Computed values

lutetium-first Y3Si5 on silicon doped at 3 × 10²⁰ per cm³ by VASP (PBE) → n-type SBH 0.00351 eV, EF depth into the slab bands 0.00 eV, log₁₀ of the contact resistivity for p-type doping -8.40 Ω cm²
Ca–CdS–InP(110) heterostructure with 3 atomic planes of CdS by our DFT code (LDA) → n-type SBH 0.252 eV, work of separation per unit area 1.07 J m-2
Au on H on 1-plane Si on GaP(110) by our DFT code (PBE) → n-type SBH 1.62 eV, base-10 logarithm of the density of mid-gap states 13.28 per eV and cm², work of separation per unit area 0.148 J m-2, index of interface behavior S 0.20
Zr3Si5-contacted silicon at a doping level of 3×10²⁰/cm³ by our DFT code (PBE) → n-type SBH -0.0982 eV, work of separation per unit area 2.32 J m-2, EF depth into the slab bands 0.098 eV, log₁₀ of the contact resistivity for p-type doping -8.22 Ω cm²
Ir–ZnS–GaP(110) heterostructure with 3 atomic planes of ZnS by our DFT code (PBE) → n-type SBH 1.40 eV, base-10 logarithm of the density of mid-gap states 12.40 per eV and cm², work of separation per unit area 1.00 J m-2
gold on (110)-oriented GaAs capped with 2 atomic layers of silicon by our DFT code (r2SCAN) → n-type SBH 1.06 eV
B-type NiSi2/Si (1/3 As in plane 0, doping 3 × 10²⁰ cm⁻³) by our DFT code (r2SCAN) → n-type SBH 0.306 eV, EF depth into the slab bands 0.00 eV, log₁₀ of the contact resistivity for p-type doping -8.60 Ω cm²
Zn/P/2-layer Si/GaP(110) by our DFT code (r2SCAN) → n-type SBH 1.21 eV
Ti on 2-plane MgS on InP(110) by our DFT code (r2SCAN) → n-type SBH 0.367 eV
Ag–MgS–GaP(110) heterostructure with 3 atomic planes of MgS by our DFT code (r2SCAN) → n-type SBH 1.82 eV
Pt/Si(110) contact with its 3-plane ZnS interlayer capped by Sb on the Pt side by our DFT code (LDA) → n-type SBH 1.24 eV, base-10 logarithm of the density of mid-gap states 13.18 per eV and cm², work of separation per unit area 0.759 J m-2
La–MgS–GaP(110) heterostructure with 1 atomic planes of MgS by our DFT code (r2SCAN) → n-type SBH 1.63 eV